Calculated properties

amorphous InGaZnO4 of low density (5.53 g/cm³), Ga atom (neighbours O at 1.80, 1.83, 1.86 and 1.87 Å; nearest metal Zn at 2.92 Å; 2.41 Å from the defect) at interstitial H (charge +1; as a hydroxyl; nearest metals Ga at 2.4 Å, In at 2.7 Å, Ga at 2.8 Å, Zn at 2.9 Å and Ga at 2.9 Å) / HSE06 on r2SCAN geometries (remark: such values missed their lab check; a learned potential made the glass) / quadrupole coupling C_Q of ⁷¹Ga -17.2 MHz / field-gradient asymmetry η 0.84
amorphous Ga2O3, Ga atom (bonded to 4 O; 3.82 Å from the defect) at interstitial H (charge -1; as a hydroxyl; nearest metals Ga at 2.4 Å, Ga at 2.4 Å, Ga at 2.8 Å, Ga at 3.0 Å and Ga at 3.3 Å) / r²SCAN (remark: such values missed their lab check; a learned potential made the glass; metals trap two of the electrons, and in HSE06 such forms are almost never as stable as charge +1; includes a lasting rearrangement of the glass) / quadrupole coupling C_Q of ⁷¹Ga -21.1 MHz / field-gradient asymmetry η 0.22
amorphous 4:2:3 indium-gallium-zinc oxide, Ga atom (bonded to 4 O at 1.82 to 1.88 Å), non-defective cell, melt-quench realization 4 / LAK on r2SCAN geometries (remark: such values missed their lab check; a learned potential made the glass) / quadrupole coupling C_Q of ⁷¹Ga -14.2 MHz
amorphous 2:2:1 indium-gallium-zinc oxide, Ga atom (bonded to 4 O at 1.82 to 1.89 Å) (the lower in coupling of 2 such), non-defective cell, melt-quench realization 4 / r2SCAN with semicore states (remark: such values missed their lab check; a learned potential made the glass) / quadrupole coupling C_Q of ⁷¹Ga 10.8 MHz